When a 2D sheet of As2Te3 is calculated with DFT (PBE), the average nearest-neighbor distance ⟨d_NN⟩ is 2.733 angstrom, the vertical distance between the top and bottom atoms is 6.102 angstrom, the a-axis length is 4.048 angstrom, the lattice parameter b is 10.24 angstrom and the mean first-shell distance ⟨R⟩ for the Te site is 2.800 angstrom.

When monoclinic PbWS2Se2 [Cm] (cell parameters taken from SnWS2Se2) is calculated with rVV10, the average nearest-neighbor distance ⟨d_NN⟩ is 2.510 angstrom and the average distance from the Pb site to its 6 nearest neighbors is 2.867 angstrom.

When a 2D sheet of MoReS3Se (ε_xx = +1.5%, other strain components zero, x ∥ shortest lattice vector) is calculated with DFT (PBEsol), the average nearest-neighbor distance ⟨d_NN⟩ is 2.400 angstrom, the vertical distance between the top and bottom atoms is 3.283 angstrom, the d_min(Se–first shell) is 2.534 angstrom and the maximum first-shell Se–neighbour separation r_max is 2.564 angstrom.

When orthorhombic HfZr2TiN4 [Pmm2] (ε_biax = +2% in the (001) plane, all other strains zero) is calculated with r2SCAN meta-GGA, the average nearest-neighbor distance ⟨d_NN⟩ is 2.240 angstrom, the d_min(N–first shell) is 2.213 angstrom and the maximum first-shell N–neighbour separation r_max is 2.318 angstrom.

We ran DFT (PBEsol) on rhombohedral CoMn [R-3m] (applied [11-20]–[0001] shear of +1.2%) and found that its average nearest-neighbor distance ⟨d_NN⟩ is 2.413 angstrom, its d_min(Co–first shell) is 2.413 angstrom and its maximum first-shell Co–neighbour separation r_max is 2.444 angstrom.

We ran DFT (PBEsol) on beta-HgS [F-43m] (on the lattice of CdS) and found that its average nearest-neighbor distance ⟨d_NN⟩ is 2.519 angstrom and its average distance from the Hg site to its 4 nearest neighbors is 2.519 angstrom.

When monoclinic Al2TaNbS8 [C2] (ε_biax = +3% in the (001) plane, all other strains zero) is calculated with DFT (PBEsol), the average nearest-neighbor distance ⟨d_NN⟩ is 2.273 angstrom, the d_min(Nb–first shell) is 2.281 angstrom and the maximum first-shell Nb–neighbour separation r_max is 2.282 angstrom.

When rock salt HfC [Fm-3m] (applied [001]–[110] shear of +2.25%) is calculated with DFT-LDA, the average nearest-neighbor distance ⟨d_NN⟩ is 2.289 angstrom, the d_min(Hf–first shell) is 2.289 angstrom and the maximum first-shell Hf–neighbour separation r_max is 2.289 angstrom.

We ran DFT (PBEsol) on hexagonal ReB2 [P63/mmc] (+2% uniaxial strain along [1-100], other dimensions held) and found that its average nearest-neighbor distance ⟨d_NN⟩ is 1.965 angstrom, its d_min(Re–first shell) is 2.227 angstrom and its maximum first-shell Re–neighbour separation r_max is 2.268 angstrom.

When rhombohedral IrCo3Si4 [R3] (+2% uniaxial deformation along [0001], cell otherwise fixed) is calculated with DFT (PBE), the average nearest-neighbor distance ⟨d_NN⟩ is 2.358 angstrom, the d_min(Co–first shell) is 2.343 angstrom and the maximum first-shell Co–neighbour separation r_max is 2.860 angstrom.

When monoclinic GeSiO4 [P21] (cell parameters taken from SnSiO4) is calculated with DFT (PBEsol), the average nearest-neighbor distance ⟨d_NN⟩ is 1.644 angstrom and the average distance from the Ge site to its 4 nearest neighbors is 1.741 angstrom.

When Fe2Co2Au3 [I4mm] (on the lattice of Fe2Co2Ni3) is calculated with DFT (PBE), the average nearest-neighbor distance ⟨d_NN⟩ is 2.411 angstrom and the average distance from the Au site to its 12 nearest neighbors is 2.586 angstrom.

When a sheet of Sn4S2SeTe (on the lattice of Ge4S2SeTe) is calculated with DFT (PBEsol), the average nearest-neighbor distance ⟨d_NN⟩ is 2.691 angstrom, the vertical distance between the top and bottom atoms is 3.446 angstrom and the mean first-shell distance ⟨R⟩ for the Sn site is 2.735 angstrom.

We ran DFT-LDA on a 2D sheet of BiSbS3 and found that its average nearest-neighbor distance ⟨d_NN⟩ is 2.688 angstrom, its vertical distance between the top and bottom atoms is 6.534 angstrom, its a-axis length is 3.899 angstrom, its lattice parameter b is 6.767 angstrom and its mean first-shell distance ⟨R⟩ for the S site is 2.783 angstrom.

When cubic InP [F-43m] (ε_biax = +2% in the (001) plane, all other strains zero) is calculated with DFT (PBEsol), the average nearest-neighbor distance ⟨d_NN⟩ is 2.576 angstrom, the d_min(P–first shell) is 2.576 angstrom and the maximum first-shell P–neighbour separation r_max is 2.576 angstrom.

We ran r2SCAN+rVV10 on hexagonal CaZnGeSb2 [P-6m2] (cell parameters taken from CaZnGeAs2) and found that its average nearest-neighbor distance ⟨d_NN⟩ is 2.650 angstrom and its average distance from the Sb site to its 3 nearest neighbors is 2.586 angstrom.

When monoclinic FeCo2Pt [P2/m] (applied [010]–[100] shear of +2.25%) is calculated with DFT (PBEsol), the average nearest-neighbor distance ⟨d_NN⟩ is 2.538 angstrom, the d_min(Co–first shell) is 2.538 angstrom and the maximum first-shell Co–neighbour separation r_max is 2.611 angstrom.

When orthorhombic FeCoB [Ima2] (ε_biax = +1.5% in the (001) plane, all other strains zero) is calculated with DFT (PBEsol), the average nearest-neighbor distance ⟨d_NN⟩ is 2.123 angstrom, the d_min(Fe–first shell) is 2.143 angstrom and the maximum first-shell Fe–neighbour separation r_max is 2.678 angstrom.

We ran DFT (PBE) on SnGeSiN4 [Pm] (+4.5% biaxial strain in the (100) plane, other dimensions held) and found that its average nearest-neighbor distance ⟨d_NN⟩ is 1.872 angstrom, its d_min(Sn–first shell) is 2.045 angstrom and its maximum first-shell Sn–neighbour separation r_max is 2.175 angstrom.

We ran r2SCAN meta-GGA on monoclinic W2MoSi6 [C2/m] (ε_biax = +1% in the (010) plane, all other strains zero) and found that its average nearest-neighbor distance ⟨d_NN⟩ is 2.605 angstrom, its d_min(Si–first shell) is 2.595 angstrom and its maximum first-shell Si–neighbour separation r_max is 2.652 angstrom.

When Mg14InSb [P-6m2] is calculated with DFT (PBE) (remark: doubtful: the k-mesh, or the interpolation on it, may be too coarse), the average nearest-neighbor distance ⟨d_NN⟩ is 3.147 angstrom, the a-axis length is 6.444 angstrom and the c-axis lattice parameter is 10.22 angstrom.

When Ba2ZrTiO6 [Fm-3m] (+1.5% biaxial strain in the (001) plane, other dimensions held) is calculated with DFT (PBEsol), the average nearest-neighbor distance ⟨d_NN⟩ is 2.187 angstrom, the d_min(Ti–first shell) is 1.974 angstrom and the maximum first-shell Ti–neighbour separation r_max is 2.011 angstrom.

We ran DFT (PBEsol) on tetragonal LuPtGa2 [P4/mmm] and found that its average nearest-neighbor distance ⟨d_NN⟩ is 2.859 angstrom, its a-axis length is 4.044 angstrom, its c-axis lattice parameter is 4.246 angstrom and its average distance from the Ga site to its 12 nearest neighbors is 2.908 angstrom.

We ran DFT (PBE) on Sn3GeO8 [Pmmm] (+1.5% shear strain between [001] and [010]) and found that its average nearest-neighbor distance ⟨d_NN⟩ is 2.023 angstrom, its d_min(Sn–first shell) is 2.046 angstrom and its maximum first-shell Sn–neighbour separation r_max is 2.151 angstrom.

When fluorite CdF2 (cell parameters taken from CaF2) is calculated with DFT (PBEsol), the average nearest-neighbor distance ⟨d_NN⟩ is 2.350 angstrom and the average distance from the Cd site to its 8 nearest neighbors is 2.350 angstrom.

When hexagonal Pt4GeSi [P-6m2] (cell parameters taken from Co4GeSi) is calculated with DFT (PBE), the average nearest-neighbor distance ⟨d_NN⟩ is 2.337 angstrom and the mean first-shell distance ⟨R⟩ for the Pt site is 2.536 angstrom.

We ran DFT (PBE) on WMo7N8 [P-6m2] (+1.6% biaxial strain in the (0001) plane, other dimensions held) and found that its average nearest-neighbor distance ⟨d_NN⟩ is 2.179 angstrom, its d_min(W–first shell) is 2.154 angstrom and its maximum first-shell W–neighbour separation r_max is 2.154 angstrom.

When tetragonal Ca2TiTaO6 [P4/mmm] (cell parameters taken from Sr2TiTaO6) is calculated with DFT (PBEsol), the average nearest-neighbor distance ⟨d_NN⟩ is 2.108 angstrom and the average distance from the Ca site to its 12 nearest neighbors is 2.811 angstrom.

When tetragonal EuSrTi2O6 [I-42m] (ε_biax = +2% in the (100) plane, all other strains zero) is calculated with DFT (PBEsol), the average nearest-neighbor distance ⟨d_NN⟩ is 2.099 angstrom, the d_min(Eu–first shell) is 2.549 angstrom and the maximum first-shell Eu–neighbour separation r_max is 3.049 angstrom.

We ran DFT (PBEsol) on orthorhombic NbWO4 [Cmmm] (+1.6% uniaxial deformation along [010], cell otherwise fixed) and found that its average nearest-neighbor distance ⟨d_NN⟩ is 2.006 angstrom, its d_min(Nb–first shell) is 2.061 angstrom and its maximum first-shell Nb–neighbour separation r_max is 2.065 angstrom.

When rhombohedral Mg2Ag3Zn [R-3m] (cell parameters taken from Mg2Cu3Zn) is calculated with DFT (PBE), the average nearest-neighbor distance ⟨d_NN⟩ is 2.632 angstrom and the average distance from the Ag site to its 6 nearest neighbors is 2.511 angstrom.

We ran DFT (PBE) on trigonal ZrNbN2 [P3m1] (applied [11-20]–[1-100] shear of +2.25%) and found that its average nearest-neighbor distance ⟨d_NN⟩ is 2.228 angstrom, its d_min(Nb–first shell) is 2.202 angstrom and its maximum first-shell Nb–neighbour separation r_max is 2.257 angstrom.